First-principles data

## wurtzite ZnO in P63mc
DFT-LDA results
calculated Eg: 0.73 eV
observed: band gap 3.2 eV (300 K)